| Compound | System | Theory | Remark | Result |
|---|---|---|---|---|
| hexagonal GaN | S atom occupying a N lattice site next to a B atom occupying a Ga lattice site (SN–BGa), charge +1, Cs symmetry, local vibrational mode: the 6th highest of 8, in a phonon gap | r²SCAN | - | fractional contribution to the kinetic energy of the mode from one nitrogen atom located 1.60 Å from the defect boron 0.30; mode kinetic energy fraction on the defect B 0.21; mode kinetic energy fraction on N at 1.59 Å from the defect B atom (higher value of 2 such neighbors) 0.13; fraction of the mode's kinetic energy on an N atom 1.59 Å from the defect's B (smaller fraction of 2 such atoms) 0.12; fractional contribution to the kinetic energy of the mode from one sulfur atom located 2.09 Å from the defect boron 0.09; angle of the mode eigenvector to the crystallographic c axis at the defect's boron atom 53 ° |
| ZB InP | P antisite on the In site next to a Be atom occupying an In lattice site (PIn–BeIn), charge -1, Cs symmetry, local vibrational mode: the 10th highest of 13 found about its light atoms, in a phonon gap | r²SCAN | further local modes may be missing; the cell may be too small | greater of the fractional contributions to the mode kinetic energy from the 2 P neighbours 2.26 Å away from the Be of the defect 0.17; greater of the fractional contributions to the mode kinetic energy from the 2 P neighbours 2.24 Å away from the Be of the defect 0.16; mode KE fraction on one P at 2.24 Å from defect Be (lower of 2 values) 0.15; fractional contribution to the mode kinetic energy from one P neighbor 2.90 Å from the defect's P 0.10; mode kinetic energy fraction on the defect Be 0.09; mode kinetic energy fraction on the defect P 0.03 |